Within PET-OMat-S (machine-learned potential), In$_{2}$Ga$_{3}$Al$_{3}$N$_{8}$ (space group Pm, no. 6) (ordered, space group Pm, 43% unlike pairs) is found to have an E − E(Pm order, 60% unlike pairs) of 3.206 meV per atom.